Ta3SbO10 (Pmm2, No. 25) / PET-MAD-S 1.6 (machine-learned potential) / volume: 13.8 Å³ per atom